Calculations on Li3PS3O (Cm) with MACE-MPA-0 (machine-learned potential) (remark: doubtful: the cell and its end members may not have kept one structure) yield a ΔH_mix relative to Li3PO4 (I-42m) and Li3PS4 (I-42m) of 44.74 meV/atom.